{"compound": "Er5Si4", "space_group": "Pnma", "method": "r2SCAN", "ε2 at 0.5 eV excluding the intraband (Drude) term": 49, "ε2 at 0.75 eV excluding the intraband (Drude) term": 23, "ε2 at 1 eV excluding the intraband (Drude) term": 12, "ε2 at 1.25 eV excluding the intraband (Drude) term": 12, "ε2 at 1.5 eV excluding the intraband (Drude) term": 16, "ε2 at 2 eV excluding the intraband (Drude) term": 19}
{"compound": "tetragonal La2Pd2Au intermetallic", "space_group": "P4/mbm", "method": "r2SCAN", "bandwidth of hyperbolic dispersion [eV]": 0.00, "average interband dielectric loss factor ε″ over the 800–2500 nm band": 33}
{"compound": "monoclinic W2O2(PO4)(P2O7)", "space_group": "P21/c", "method": "r2SCAN+U shifted to the HSE06 gap", "index of refraction along c at a wavelength of 589 nm": 1.78, "refractive index nb at 589 nm": 1.83, "n(589 nm) for E ⊥ bc": 1.87}
{"compound": "Pt (platinum)", "method": "r2SCAN", "real part of the dielectric function at 633 nm": -26, "ε″(633 nm)": 22}
{"compound": "triclinic C12H21N2NaS", "space_group": "P-1", "method": "r2SCAN+rVV10", "average atomic basin volume of sodium from Bader analysis [Å^3]": 10.0, "average atomic basin volume of carbon from Bader analysis [Å^3]": 9.9, "average atomic basin volume of nitrogen from Bader analysis [Å^3]": 11.2, "average atomic basin volume of hydrogen from Bader analysis [Å^3]": 6.7, "average atomic basin volume of sulfur from Bader analysis [Å^3]": 33.7}
{"compound": "Cu3SbF12", "space_group": "Im-3m", "method": "r2SCAN", "F 2p electron count per atom (filled states)": 5.6, "barycentre of the filled part of the F 2p band referenced to the Fermi energy [eV]": -4.09}
{"compound": "monoclinic Ba2UO2(PO4)2", "space_group": "C2/m", "method": "r2SCAN", "calculated electronic band gap [eV]": 2.52}
{"compound": "Cs3Mn2InBr9", "space_group": "P-3m1", "method": "r2SCAN+U+rVV10", "total magnetic moment per atom [Bohr magnetons per atom]": 0.00}
{"compound": "monoclinic Cs4HI2Br", "space_group": "P2/m", "method": "r2SCAN+rVV10", "dNN(Cs–H) [angstrom]": 3.38, "dNN(Cs–Br) [angstrom]": 3.56, "dNN(Cs–I) [angstrom]": 3.73}
{"compound": "rhombohedral BaCa2Mg2Sn2 intermetallic", "space_group": "R-3m", "method": "r2SCAN", "real part of the dielectric function at 633 nm": 14, "ε″(633 nm)": 20}
{"compound": "monoclinic Rb2PuO2Cl4", "space_group": "C2/m", "method": "r2SCAN+rVV10", "spacing between the uppermost valence band and the next one of like spin [eV]": 0.33}
{"compound": "orthorhombic YIrCu intermetallic", "space_group": "Imma", "method": "r2SCAN", "unscreened plasma frequency [eV]": 3.83, "RMS Fermi velocity [×10⁵ m/s]": 4.50, "ρ0 × λ [×10⁻¹⁶ Ω m²]": 15.7, "ħω_p,min [eV]": 3.64, "ħω_p (max) [eV]": 4.04, "ρλ product along the best axis [×10⁻¹⁶ Ω m²]": 14.0}
{"compound": "monoclinic Ba3Pt2As4 (barium platinum arsenide)", "space_group": "C2/m", "method": "r2SCAN+rVV10", "bulk elastic modulus [GPa]": 67}
{"compound": "Cu2SnS3", "space_group": "Cc", "method": "r2SCAN", "DOS at EF [per eV per atom]": 0.006}
{"compound": "orthorhombic RbAg2F3 (rubidium silver fluoride)", "space_group": "Pmmn", "method": "r2SCAN", "splitting of the top two valence bands [eV]": 0.00}
{"compound": "monoclinic C14H12CoN4O5", "space_group": "C2/m", "method": "r2SCAN+rVV10 shifted to the HSE06 gap", "calculated E_onset − Eg [eV]": 0.16, "E_onset (direct absorption, α = 10/μm) [eV]": 4.36, "direct-transition absorption coefficient α(589 nm) [per μm]": 0.00, "η_max of an ideal 0.5 μm thick solar cell (direct transitions only) [%]": 16.3}